Compound, Symmetry, Case, Method, Remark, Result
Ti(cyclo[CCHCHCHCH])Cp adsorbed on N/Ti-terminated TiN(100), -, -, rev-vdW-DF2, this method missed its lab check, "formation energy (reference species: Ti(s), CH4(g), H2(g)) 9.74 eV"
oxidation by aqueous HO2⁻ of the Si–H bond in silicon modeled as a Si(SiH3)2(OH)–H cluster, -, "3 additional explicit water molecules, 1 M etchant, stepwise oxidation", ωB97M-V/SMD//B3LYP-D4, this method missed its lab check, electronic part (gas phase) of the Gibbs activation barrier at 25 °C 47.8 kJ mol⁻¹; continuum solvation term of the activation Gibbs energy ΔG‡ at 25 °C 13.1 kJ mol⁻¹; zero-point vibrational energy (ZPVE) contribution to the Gibbs energy of activation at 25 °C -4.9 kJ mol⁻¹; thermal enthalpy contribution to ΔG‡ at 25 °C -2.7 kJ mol⁻¹; −TΔS contribution to ΔG‡ at 25 °C 8.9 kJ mol⁻¹
pristine NiAl (110) facet, -, "surface Ni atom (bonded to 6 Al and 4 Ni, and to C of the adsorbate; 0.1 Å below the adsorbate-free surface's top heavy atom) beside intact adsorbed COS, at a coverage of 1.08/nm²", r2SCAN+rVV10, "at best metastable, as a reacted form is lower", d_min(Ni–Al) 2.41 angstrom; distance from Ni to its farthest bonded Al neighbor 2.63 angstrom; shortest Ni–Ni bond 2.78 angstrom; longest Ni–Ni bond length 2.90 angstrom; bond length between surface Ni and adsorbate C 1.89 angstrom
abstraction SiBr4(g) + SiH3(g) → SiBr3(g) + SiH3Br(g), -, -, transition-state theory with Eckart tunneling on ωB97M-V//ωB97X-D3(BJ), -, log10 of the per-collision reaction probability at 100 °C in the high-pressure limit -8.7; log10 of the per-collision reaction probability at 200 °C in the high-pressure limit -7.7; log10 of the per-collision reaction probability at 300 °C in the high-pressure limit -7.1; log10 of the per-collision reaction probability at 400 °C in the high-pressure limit -6.6
Ir(111)-(2×2) with 0.25 ML of O in fcc sites, -, "N atom (bonded to 3 Ir of the surface) of adsorbed atomic N, at a coverage of 0.98/nm²", RPBE ΔSCF on r2SCAN+rVV10 geometries, not checked against measurements, "N 1s binding energy shift relative to N bonded to 3 H in gas-phase NH3, with the work function of the adsorbate-free surface added -2.83 eV"
amorphous In-Ga-Zn-O (In:Ga:Zn = 4:1:1), -, "O atom (of a hydroxyl; neighbours In at 2.12 Å (which has 6 O), In at 2.27 Å (4 O), In at 2.48 Å (6 O); H at 0.987 Å; 0.99 Å from the defect) at interstitial H (charge -1; as a hydroxyl; nearest metals In at 2.3 Å, Zn at 2.4 Å, In at 2.5 Å, Zn at 2.5 Å and In at 2.7 Å)", r2SCAN, "not checked against measurements; a learned potential made the glass; it may ionize in a larger cell; metals trap two of the electrons, and in HSE06 such forms are almost never as stable as charge +1; without the cell's charged background, about 0.2 eV higher per unit of positive charge; with the core hole its sign may differ", "O 1s binding energy shift in the initial-state approximation, relative to the O mean in the pristine film 0.43 eV; O 1s binding energy shift without final-state effects, relative to the same atom in the absence of the defect 0.55 eV"
antiparallel stack of one upper ZrS2 layer and one lower GaSe layer with the AbbA BaC stacking pattern, -, "bottom-up stacking notation, uppercase anions, strained into a commensurate 1×1 cell", LDA, not checked against measurements, vertical distance between the nearest atomic planes of adjacent layers 3.020 angstrom; electrostatic potential difference (vacuum above minus vacuum below) -94.1 mV; interlayer shear mode of rigid layers 12.5 cm⁻¹; layer-breathing mode (LBM) frequency for rigid layers 33.0 cm⁻¹
reaction SiC* → C* + Si* on Si-terminated TaSi2(10-12), -, -, harmonic transition-state theory on rev-vdW-DF2, this method missed its lab check on barriers; the surface itself rearranges; the saddle has no imaginary mode on a rigid slab, "log10 kb (s⁻¹ per site, unit coverages) at 300 °C 10.5"
amorphous InGaZnO4 (a-InGaZnO4), -, "O atom (bonded to 2 In and 1 Zn; to 2 In and 2 Zn without the defect; 2.75 Å from the defect) at an O vacancy holding one H (charge +1; as H on metal; the missing O was bonded to 1 In, 1 Ga and 2 Zn; nearest metals Ga at 1.9 Å, Zn at 2.3 Å, Zn at 2.4 Å, In at 2.5 Å and Zn at 3.2 Å)", r2SCAN, such values missed their lab check; a learned potential made the glass, C_Q(¹⁷O) 4.87 MHz; ηQ 0.24
HfZrO4, Pc, "Cu on Hf's site, polar orthorhombic phase, Hf and Zr in alternate (001) planes, charge +2, spin 3/2, about C1 symmetry, nucleus: Hf with 7 O at 2.04 to 2.21 Å, 3.64 Å from the atom with the most spin", HSE06, "hardly checked against measurements for such a metal; a lower, rearranged state exists; the isotropic part lacks core polarization", isotropic hyperfine coupling constant of ¹⁷⁷Hf -9.14 MHz; b(¹⁷⁷Hf) in A∥ = a + 2b 0.20 MHz
F on O's site in amorphous In-Ga-Zn oxide (In:Ga:Zn = 1:3:2), -, "at an O site originally bonded to Ga at 1.85 Å, Ga at 1.87 Å, Ga at 1.89 Å, Fermi level at the conduction band minimum, against ½F2 and ½O2", HSE06, a learned potential made the glass; not checked against measurements; one site in one model, "E_form, charge state +1 1.13 eV"
a-HfO2 with a surface OH coverage of 6.7 per nm², -, "reaction HexSH → C6H13S* + H* (by S-H scission; HexSH = hexanethiol), A = 1.19 nm², P = 10 Pa", transition-state theory on optB88-vdW//r2SCAN+rVV10, r2SCAN+rVV10 missed its lab check on sticking probabilities; one patch of a glass that a learned potential made; other bonds change too; with estimated vibrations, "log k (base 10, k in s⁻¹) for the surface reaction from the adsorbed state at 250 °C 8.6"
Al, "Fm-3m, no. 225", "freestanding 0.45-nm-diameter nanowire oriented along the [111] direction, 7 atoms in one repeat length", r2SCAN, this method missed its lab check on elements' work functions, workfunction ϕ 4.48 eV
amorphous Al2O3 with 7.2 OH per nm², -, "reaction O-H* + MoCl5 → O-MoCl4* + HCl at a full inhibitor layer of methanesulfonic acid (bound by MeSO3H + OH* → CH3SO3* + H2O; 3.6 per nm²), 1.11 nm² cell", HSE06-D3(BJ)//r2SCAN+rVV10, "not checked against measurements; a surface atom is drawn up, over an unknown barrier; an unconfirmed saddle; one patch of a glass that a learned potential made; other bonds change too; the slab has a lower form", "transition-state energy referenced to the reactants at infinite separation 0.82 eV; activation barrier relative to the adsorbed state 2.05 eV; TS energy on the inhibited surface relative to that on the uninhibited surface, each at its best site 2.27 eV"
antipolar o-Hf0.5Zr0.5O2 (Pbca) with 12.5% of cation sites occupied by Ga and 12.5% by Nb, -, "zero pressure, one Hf12Zr12Ga4Nb4O64 SQS", PBEsol, not checked against measurements, energy referenced to the polar Pca21 structure 14.3 meV per formula unit
aqueous [Fe(OH)4]²⁻, -, "tetrahedral, quintet", B3LYP-D4/C-PCM with 12 explicit outer waters, -, average Fe–O(hydroxide) bond length 2.020 angstrom; mean number of H-bonds donated by the solute to the outer waters 3; mean number of hydrogen bonds donated to the solute by outer-shell water molecules 8
Hf(N(CH3)2)2(NH3)Cp adsorbed on Hf/N-terminated HfN(100), -, -, rev-vdW-DF2, this method missed its lab check; the program warned about an electronic state, "formation energy taking Hf(s), CH4(g), NH3(g) and H2(g) as the reference states 4.97 eV"
gas-phase reaction Ir(iPr-amd)(chd) + H2 → IrH(chd) + HiPr-amd, -, "chd: 1,3-cyclohexadiene, iPr-amd: N,N'-diisopropylacetamidinato", ωB97M-V//PBE0-D3(BJ), not checked against measurements, reaction enthalpy at 298 K 154.2 kJ mol⁻¹; reaction free energy at 298 K and 1 bar 130 kJ mol⁻¹; reaction free energy at 500 K and 1 bar 111 kJ mol⁻¹; reaction free energy at 700 K and 1 bar 93 kJ mol⁻¹
gas-phase reaction Zn(acac)2(NH2Me) → Zn(acac)2 + MeNH2, -, acac: acetylacetonato, a collision-limit estimate on PBE0-D3(BJ), not checked against measurements; at the collision or kT/h limit, log₁₀ of the upper-bound high-pressure-limit rate coefficient in s⁻¹ at 300 °C 13.1
the reaction HCN* → CN* + H* on Sc/Si-terminated ScSi(010) (axes c < a < b), -, -, RPBE//rev-vdW-DF2, the program warned about an electronic state, activation barrier relative to the adsorbed reactant 0.58 eV; transition-state energy relative to the gas-phase reactant -0.70 eV
TiO2 in the rutile structure with Al on 2 of the Ti sites and 1 O site left vacant in 8 formula units, -, "epitaxial (100) film at a biaxial strain of 0%, most stable of the arrangements tested, Cm phase", r2SCAN+rVV10, not checked against measurements, strain energy E_strain relative to the zero-stress cell 0.0 meV per formula unit; ½(σ11 + σ22) in the film plane (positive when tensile) 0.0 GPa
clean Mo(110), -, "reaction [C4H9S]* + TaCl5 → Cl* + [C4H9S]TaCl4 at a full inhibitor layer of butanethiol (bound by BuSH → C4H9S* + ½ H2; 5.9 per nm²), 1.54 nm² supercell", r2SCAN+rVV10, "an inhibitor lifts off the surface, over an unknown barrier; includes a rearrangement of the surface", reacting Ta-S distance at the transition state 2.46 angstrom; reacting Ta-Cl distance at the transition state 3.14 angstrom; reacting Cl-Mo distance at the transition state 3.78 angstrom
α-cristobalite SiO2(101) with 4.9 Q3 silanols (single Si-OH) per nm², -, "reaction O-SiMe3* + O → O-SiMe2(CH2)* + OH (hydrogen abstraction by a radical; following O-H* + SiMe3(NMe2) → O-SiMe3* + HNMe2; the grafted Si is bonded to one O of the surface), 1.63 nm² surface cell", ωB97M-V//r2SCAN+rVV10, not checked against measurements, "Ea from the adsorbed state 0.31 eV; apparent barrier referenced to separated reactants 0.33 eV; reverse activation energy from the adsorbed products 0.42 eV; overall activation energy, largest rise from any state to a later one, with desorption included 0.33 eV"
MoSi2-type Hf2Cu, -, -, RPBE + Boltzmann transport with electron-phonon scattering, the same calculation in r2SCAN missed its lab check on Hall coefficients for a constant mean free path, "ordinary Hall coefficient for B ∥ a and ωcτ ≪ 1 at 295 K (RH < 0 for electrons) 7.47 ×10⁻¹⁰ m³/C; ordinary Hall coefficient R0 in the low-field limit (T = 295 K, H ∥ c, negative for electrons) 1.50 ×10⁻¹⁰ m³/C; direction-averaged ordinary low-field Hall coefficient RH at 295 K (negative for electrons) 5.48 ×10⁻¹⁰ m³/C; phonon-limited Hall mobility at 295 K from direction-averaged transport coefficients 19 cm² V⁻¹ s⁻¹"